Computed values

compound; symmetry; method; volume per atom [Å³/atom]
SrBa₃N₄Cl₂; P1, #1; DFT-HSE06; 22.8
AlIrHfMg; F-43m, #216; HSE03; 16.2